DFT results

Formula  System  Method  Remark  Result
ZnO  zinc-site technetium, charge +2, spin 1/2, about Cs symmetry, nucleus: O with 1 Tc at 1.90 Å and 3 Zn at 2.05 to 2.10 Å, 1.9 Å from the atom with the most spin, mean of 2 alike  PBEsol on HSE06 geometries  the ground state is unsure  isotropic ¹⁷O hyperfine coupling a 1.05 MHz; axial ¹⁷O hyperfine coupling b (A∥ = a + 2b) -5.08 MHz; quadrupole coupling eQVzz/h of ¹⁷O 3.92 MHz; net spin on the atom (in its Voronoi cell) 0.024 electrons
amorphous gallium zinc oxide with an atomic Ga:Zn ratio of 2:1  Ga atom (with a share of the trapped electrons; neighbours O at 1.85, 1.86 and 1.93 Å; nearest metal Ga at 2.47 Å; 4.62 Å from the defect) at interstitial H (charge -1; as a hydroxyl; nearest metals Ga at 2.5 Å, Ga at 2.7 Å, Ga at 3.1 Å, Ga at 3.3 Å and Ga at 3.3 Å)  HSE06 ΔSCF on r²SCAN geometries  not checked against measurements; a learned potential made the glass; metals trap two of the electrons; includes a lasting rearrangement of the glass; without the cell's charged background, about 0.2 eV higher per unit of positive charge  core-level Ga 2p binding-energy shift (relative to its element's mean in the defect-free film) -0.28 eV
a Ge dangling bond (backed by three Ge) near the interface of GeO2 on Ge(001)  0.9 Å into the Ge from interface 1, total charge 0, reaction: Ge-H → bare Ge + H on a nearby anion  r²SCAN  one path at one site in one model; only H's modes are counted; not checked against measurements  zero-point correction to the forward barrier (with hydrogen) -0.077 eV; zero-point correction to the forward barrier (with deuterium) -0.055 eV; zero-point correction to the reverse barrier (with hydrogen) -0.156 eV; zero-point correction to the reverse barrier (with deuterium) -0.110 eV; zero-point correction to the reaction energy (with hydrogen) 0.079 eV; zero-point correction to the reaction energy (with deuterium) 0.056 eV
m-HfO2  oxygen-site sulfur next to hafnium-site titanium, charge +4, at a 3-fold site of O, C1 symmetry  PBEsol at r²SCAN's lattice  -  mean distance from S to 2 O neighbours (for the defect's S) 1.590 Å